Computed values

[GW (G₀W₀@r2SCAN)] Rb2MoO4 (space group Pnma), start: r²SCAN: computed band gap = 7.46 eV